Calculated properties

| Compound | Space group | Theory | Remark | Result |
|---|---|---|---|---|
| Dy<sub>2</sub>SiO<sub>4</sub>Se | Pbcm | r²SCAN | 4f levels left out | theoretical bandgap energy 3.2 eV |
| SrCaPdPt | Amm2 | r²SCAN | - | ΔE<sub>f</sub> -0.8 eV atom⁻¹ |
| Y<sub>3</sub>IrSn<sub>2</sub> | Pnma | r²SCAN | - | net spin moment 0.0 μB per atom |
| Ca<sub>3</sub>Ga<sub>3</sub>Al | C2/m | r²SCAN | - | aluminum electric field gradient (V<sub>zz</sub>) -0.93 ×10²¹ V/m²; aluminum electric field gradient (EFG) asymmetry parameter 0.97; abs(C<sub>Q</sub>) for Al 3.30 MHz; highest zero-field quadrupole resonance frequency of the Al nuclei 0.877 MHz |
| LiPt<sub>2</sub>CdH | P4/mmm | r²SCAN | - | reflection dip wavelength λ<sub>dip</sub> 700 nm; reflectance at the dip 45 % |
| TaZn<sub>2</sub>Ga | P4/mmm | r²SCAN | - | free-carrier plasma frequency 5.36 eV; root mean square (RMS) electron velocity on the Fermi surface 9.27 ×10⁵ m/s; electrical resistivity times electron MFP 16.8 ×10⁻¹⁶ Ω m²; lowest plasma frequency ω<sub>p</sub> 5.18 eV; highest plasma frequency ω<sub>p</sub> in any direction 5.44 eV; electrical resistivity times electron mean free path (ρ·λ) for transport along the best axis 16.5 ×10⁻¹⁶ Ω m² |
| YNiGe<sub>2</sub> | Cmcm | r²SCAN | - | Y 4d orbital occupancy per atom 2.2; normalized first moment of the occupied Y 4d projected density of states about E<sub>F</sub> -2.85 eV; Ni 3d orbital occupancy per atom 8.9; normalized first moment of the occupied Ni 3d projected density of states about E<sub>F</sub> -2.44 eV; Ge 4s orbital occupancy per atom 1.4; normalized first moment of the occupied Ge 4s projected density of states about E<sub>F</sub> -9.30 eV |
| C<sub>16</sub>H<sub>12</sub>Mn<sub>3</sub>N<sub>2</sub>O<sub>16</sub> | P-1 | r2SCAN+rVV10 | - | stiffness matrix element C<sub>45</sub> 5.8 GPa; stiffness matrix element C<sub>46</sub> -2.7 GPa; stiffness matrix element C<sub>56</sub> 2.1 GPa |
| Cd<sub>3</sub>TeSe<sub>2</sub> | Fdd2 | r2SCAN+rVV10 | - | m<sub>h</sub>* along a 0.56 m0; hole mass parallel to the c-axis 0.74 m0; b-axis hole mass m<sub>h</sub>,b 1.0 m0 |
| Sr<sub>2</sub>PtBiN | P4/mmm | r2SCAN+rVV10 | - | d<sub>NN</sub>(Pt–N) 1.89 Å; d<sub>NN</sub>(Sr–N) 2.86 Å; d<sub>NN</sub>(Sr–Bi) 3.43 Å |
| Y<sub>2</sub>Au<sub>2</sub>Zn<sub>15</sub> | R-3m | r²SCAN | - | closest Zn–Zn contact distance 2.52 Å; d<sub>NN</sub>(Au–Zn) 2.68 Å; d<sub>NN</sub>(Y–Au) 3.01 Å |
| Ag<sub>2</sub>Bi<sub>2</sub>SeS<sub>3</sub> | Imm2 | HSE | - | theoretical E<sub>g</sub>^dir 0.65 eV; theoretical energy gap including spin-orbit interaction 0.00 eV |
| ZrPd<sub>7</sub>Sn<sub>2</sub> | I4/mmm | r²SCAN | - | ratio of absorption cross-section to particle volume for a small sphere suspended in water at wavelengths of 400 to 700 nm 13 μm²/μm³; ratio of absorption cross-section to particle volume for a small sphere suspended in water at wavelengths of 700 to 1350 nm 4.0 μm²/μm³ |
| TlMnBr<sub>4</sub> | P-1 | r2SCAN+U+rVV10 | - | ΔE<sub>f</sub> -0.9 eV atom⁻¹ |
| Pb8Te | I4/mmm | r²SCAN | elastically unstable | calculated density 10.6 g cm⁻³ |
| LiInNb<sub>3</sub>Cl<sub>9</sub> | P-1 | r²SCAN | - | stiffness matrix element C<sub>24</sub> -0.3 GPa; stiffness matrix element C<sub>25</sub> -1.1 GPa; stiffness matrix element C<sub>26</sub> -0.6 GPa; stiffness matrix element C<sub>34</sub> 2.8 GPa; stiffness matrix element C<sub>35</sub> 1.6 GPa; stiffness matrix element C<sub>36</sub> 2.1 GPa |